First-principles data

compound, space group, theory, result
intermetallic Mg₃Ru₂Ag, P4/mmm, DFT-PBEsol, density of electronic states g(E) within roughly 0.2 eV on either side of the Fermi level 0.853 states/eV per atom; DOS spin polarization near E_F -13.92 %; Voigt–Reuss–Hill shear modulus 40.87 GPa; VRH Young's modulus 106.7 GPa; elastic stiffness c11 105.9 GPa; elastic stiffness c12 82.30 GPa
ordered YZrGe₀.₅Si₀.₅, P4mm, SCAN, density of electronic states g(E) within roughly 0.2 eV on either side of the Fermi level 0.754 states/eV per atom